DFT results

With r²SCAN, we obtain for Si substituting for Al at the Σ5 (310)[001] symmetric tilt grain boundary in RhAl with the CsCl structure (substituting for Al 1.9 Å from the boundary plane, one solute atom per 0.84 nm²) (remark: not checked against measurements) a segregation energy relative to a substitutional site in bulk RhAl (negative = favorable segregation) of -0.41 eV.